CaLaRh₂Al₄ (Amm2); DFT (r2SCAN); reflectance at 450 nm 45 %; reflectance at 550 nm 46 %; reflectance at 633 nm 53 %; reflectance at 650 nm 55 %
Y₅Au₂Sb (I4/mcm); DFT (r2SCAN); reflectance at 450 nm 35 %; reflectance at 550 nm 44 %; reflectance at 633 nm 50 %; reflectance at 650 nm 51 %
AlSn₄ (P2/c); DFT (r2SCAN); reflectance at 450 nm 80 %; reflectance at 550 nm 80 %; reflectance at 633 nm 81 %; reflectance at 650 nm 82 %
Sc₆SbS₄ (Cmcm); DFT (r2SCAN); reflectance at 450 nm 31 %; reflectance at 550 nm 52 %; reflectance at 633 nm 60 %; reflectance at 650 nm 62 %
LaAu₂Ga₂Sn (P3̄m1); DFT (r2SCAN); reflectance at 450 nm 61 %; reflectance at 550 nm 66 %; reflectance at 633 nm 66 %; reflectance at 650 nm 66 %
Sr₂Pt₄CuAs₃ (P4̄m2); DFT (r2SCAN); reflectance at 450 nm 46 %; reflectance at 550 nm 47 %; reflectance at 633 nm 48 %; reflectance at 650 nm 47 %
MgRh2Ga2 (P4/mbm); DFT (r2SCAN); reflectance at 450 nm 46 %; reflectance at 550 nm 49 %; reflectance at 633 nm 52 %; reflectance at 650 nm 53 %
TiCoPt6 (P4/mmm); DFT (r2SCAN); reflectance at 450 nm 68 %; reflectance at 550 nm 67 %; reflectance at 633 nm 64 %; reflectance at 650 nm 63 %
La2MgPd4Al3 (P-4m2); DFT (r2SCAN); reflectance at 450 nm 44 %; reflectance at 550 nm 59 %; reflectance at 633 nm 65 %; reflectance at 650 nm 65 %
SrCuP₂ (Cmcm); DFT (r2SCAN); reflectance at 450 nm 33 %; reflectance at 550 nm 40 %; reflectance at 633 nm 51 %; reflectance at 650 nm 54 %
Tc₂As₃ (P1̄); DFT (r2SCAN); reflectance at 450 nm 47 %; reflectance at 550 nm 46 %; reflectance at 633 nm 47 %; reflectance at 650 nm 47 %
Sr₂MgAu₃Ge₄ (P4̄m2); DFT (r2SCAN); reflectance at 450 nm 39 %; reflectance at 550 nm 42 %; reflectance at 633 nm 47 %; reflectance at 650 nm 49 %
SrRh₆Sb₃As (P6̄m2); DFT (r2SCAN); reflectance at 450 nm 49 %; reflectance at 550 nm 52 %; reflectance at 633 nm 51 %; reflectance at 650 nm 50 %
Mg₆Ir₂Au (P3̄m1); DFT (r2SCAN); reflectance at 450 nm 53 %; reflectance at 550 nm 52 %; reflectance at 633 nm 56 %; reflectance at 650 nm 57 %
Sr₃Ag₂ (R3̄); DFT (r2SCAN); reflectance at 450 nm 59 %; reflectance at 550 nm 62 %; reflectance at 633 nm 69 %; reflectance at 650 nm 69 %
Ni₂PtCu (Cmmm); DFT (r2SCAN); reflectance at 450 nm 61 %; reflectance at 550 nm 65 %; reflectance at 633 nm 68 %; reflectance at 650 nm 69 %
MgTiRuIr (F4̄3m); DFT (r2SCAN); reflectance at 450 nm 56 %; reflectance at 550 nm 46 %; reflectance at 633 nm 50 %; reflectance at 650 nm 51 %
Ir2Al8Ge (C2/m); DFT (r2SCAN); reflectance at 450 nm 59 %; reflectance at 550 nm 55 %; reflectance at 633 nm 54 %; reflectance at 650 nm 53 %
Y₃Cu₂Zn₇ (R3̄m); DFT (r2SCAN); reflectance at 450 nm 32 %; reflectance at 550 nm 57 %; reflectance at 633 nm 70 %; reflectance at 650 nm 71 %
LaAl₃Ge₃ (R3̄); DFT (r2SCAN); reflectance at 450 nm 52 %; reflectance at 550 nm 45 %; reflectance at 633 nm 45 %; reflectance at 650 nm 45 %
PdIn₈Sn₂ (C2/m); DFT (r2SCAN); reflectance at 450 nm 81 %; reflectance at 550 nm 81 %; reflectance at 633 nm 80 %; reflectance at 650 nm 80 %
Mg₈NiSn₂ (Immm); DFT (r2SCAN); reflectance at 450 nm 72 %; reflectance at 550 nm 70 %; reflectance at 633 nm 69 %; reflectance at 650 nm 68 %
Zr₂IrAl₈ (P4/mmm); DFT (r2SCAN); reflectance at 450 nm 48 %; reflectance at 550 nm 49 %; reflectance at 633 nm 52 %; reflectance at 650 nm 51 %
IrPtGe₄ (I4₁/amd); DFT (r2SCAN); reflectance at 450 nm 49 %; reflectance at 550 nm 52 %; reflectance at 633 nm 59 %; reflectance at 650 nm 61 %
MnNi₃ (Cmmm); DFT (r2SCAN); reflectance at 450 nm 56 %; reflectance at 550 nm 55 %; reflectance at 633 nm 58 %; reflectance at 650 nm 59 %
Nd₃InC (Pm3̄m); DFT (r2SCAN); reflectance at 450 nm 54 %; reflectance at 550 nm 49 %; reflectance at 633 nm 49 %; reflectance at 650 nm 49 %
Ca₄Zn₃Ge (R3̄m); DFT (r2SCAN); reflectance at 450 nm 54 %; reflectance at 550 nm 56 %; reflectance at 633 nm 58 %; reflectance at 650 nm 58 %
Sr₂Ir₅Si₄ (Fmmm); DFT (r2SCAN); reflectance at 450 nm 46 %; reflectance at 550 nm 48 %; reflectance at 633 nm 55 %; reflectance at 650 nm 55 %
Ca₂RuIr₃Si₄ (P4̄m2); DFT (r2SCAN); reflectance at 450 nm 50 %; reflectance at 550 nm 53 %; reflectance at 633 nm 55 %; reflectance at 650 nm 55 %
Zr₇Sn (Fm3̄m); DFT (r2SCAN); reflectance at 450 nm 54 %; reflectance at 550 nm 52 %; reflectance at 633 nm 53 %; reflectance at 650 nm 54 %
LaRh4O8 (R-3m); DFT (r2SCAN); reflectance at 450 nm 30 %; reflectance at 550 nm 24 %; reflectance at 633 nm 21 %; reflectance at 650 nm 20 %
LaAg₂In₂ (I4/mmm); DFT (r2SCAN); reflectance at 450 nm 51 %; reflectance at 550 nm 46 %; reflectance at 633 nm 57 %; reflectance at 650 nm 58 %